Computed values

r²SCAN+rVV10 predicts that SiH2I2 on the (101) face of low-cristobalite SiO2 bearing 4.9 single silanol groups per nm² (adsorbed without dissociation, 0.61/nm²) (remark: this method missed its lab check) has an E_ad (negative values indicate attraction to the surface) of -0.51 eV.
r²SCAN+rVV10//rev-vdW-DF2 predicts that adsorbed CH3CHO on Al/Rh-terminated RhAl(110) (remark: the same calculation in rev-vdW-DF2 missed its lab check) has an adsorption energy, with more negative values meaning stronger binding of -1.20 eV and an energy of formation from CH4(g), H2O(g) and H2(g) of 1.67 eV.
ωB97M-V//r²SCAN+rVV10 predicts that TiCl4 over fluorinated rutile TiO2(110) bearing F at 5.2 nm⁻² in terminal and 5.2 nm⁻² in bridging sites (adsorbed without dissociation, 0.87/nm²) (remark: not checked against measurements; depends on the slab's thickness; the surface is metastable, as it has a lower form) has an E_ad (negative values indicate attraction to the surface) of -0.39 eV.
r²SCAN+rVV10 predicts that phenol adsorbed on bare Cu(111) (coverage 1.14 per nm², intact) (remark: this method missed its lab check) has an E_ad (negative values indicate attraction to the surface) of -0.96 eV.
r²SCAN+rVV10//rev-vdW-DF2 gives CH3C(CH3)O on Mo(110) (remark: the same calculation in rev-vdW-DF2 missed its lab check) an adsorption energy, with more negative values meaning stronger binding of -2.15 eV and an energy of formation from CH4(g), H2O(g) and H2(g) of 1.08 eV.
r²SCAN+rVV10 gives SiH4 on (2×1) Si0.5Ge0.5(100) with the dimer dangling bonds saturated by hydrogen, one H per dimer atom (adsorbed without dissociation, 0.82/nm²) (remark: not checked against measurements; one random arrangement of the alloy) an E_ad (negative values indicate attraction to the surface) of -0.20 eV.
ωB97M-V//r²SCAN+rVV10 gives SiH4 on hydroxylated wz-ZnO(0001) with 5.6 nm⁻² bridging OH (adsorbed without dissociation, 0.92/nm²) (remark: not checked against measurements; the slab has an unscreened polarization field; at best metastable, as a reacted form is lower in r2SCAN+rVV10; a bond of the surface opens) an E_ad (negative values indicate attraction to the surface) of -0.63 eV.
r²SCAN+rVV10 gives dicobalt hexacarbonyl tert-butylacetylene adsorbed on a free monolayer of WSe2 (adsorbed without dissociation, 0.66/nm²) (remark: not checked against measurements) an E_ad (negative values indicate attraction to the surface) of -0.78 eV.
vdW-DF2 gives tBuCOOH adsorbed on Ru(0001), with a quarter layer of O in hcp hollows (2×2) (adsorbed without dissociation, 0.99/nm²) (remark: not checked against measurements) an E_ad (negative values indicate attraction to the surface) of -1.13 eV.
ωB97M-V//r²SCAN+rVV10 predicts that AlMe2Cl adsorbed on bare tetragonal SrTiO3(001), TiO2-ended (adsorbed without dissociation, 0.83/nm²) (remark: not checked against measurements; partly dissociated, with a bond stretched by over 18%; the real surface's reconstruction is left out; counts from the monomer, though the vapour can be largely dimers; at best metastable, as a reacted form is lower in r2SCAN+rVV10) has an E_ad (negative values indicate attraction to the surface) of -2.93 eV.
r²SCAN+rVV10 predicts that SiMe3(OMe) adsorbed on diamond(100)-(2×1), with one H on each dimer atom (coverage 0.99 per nm², intact) (remark: not checked against measurements) has an E_ad (negative values indicate attraction to the surface) of -0.43 eV.
RPBE-D3//r²SCAN+rVV10 predicts that CoCp(CO)2 adsorbed on bare Si(100), with buckled dimers (p(2×2)) (adsorbed without dissociation, 0.85/nm²) (remark: the same calculation in r2SCAN+rVV10 missed its lab check; partly dissociated, with a bond stretched by over 18%) has an E_ad (negative values indicate attraction to the surface) of -1.68 eV.
ωB97M-V//r²SCAN+rVV10 predicts that SiH2Cl2 on AlN(0001) with the top Al atoms 75% NH2- and 25% NH3-covered (adsorbed without dissociation, 1.00/nm²) (remark: not checked against measurements; the slab has an unscreened polarization field) has an E_ad (negative values indicate attraction to the surface) of -0.41 eV.
vdW-DF2 gives Zr(NEtMe)4 adsorbed on bare cubic TaN(100), distorted (adsorbed without dissociation, 0.65/nm²) (remark: the same calculation in r2SCAN+rVV10 missed its lab check; the clean slab has a lower form in this method; the thin slab distorts; the surface is metastable, as it has a lower form) an E_ad (negative values indicate attraction to the surface) of -2.24 eV.
optB88-vdW//rev-vdW-DF2 predicts that Cl adatom on the Rh(111) surface with an initial I areal density of 6.0 nm⁻² (1.01 nm² surface supercell) (remark: the same calculation in rev-vdW-DF2 missed its lab check on clean surfaces) has an adsorption energy, with more negative values meaning stronger binding of -3.00 eV and a change in E_ads with respect to the pristine surface (positive = less strongly bound) of 0.52 eV.
optB88-vdW//rev-vdW-DF2 predicts that adsorbed SiH2F2 on Si–Ti-terminated C54-TiSi2(131) (lattice constants ordered a < b < c) (remark: the same calculation in rev-vdW-DF2 missed its lab check; some starts fell apart, so it may be short-lived) has an adsorption energy, with more negative values meaning stronger binding of -1.19 eV and an energy of formation from HF(g), SiH4(g) and H2(g) of -3.77 eV.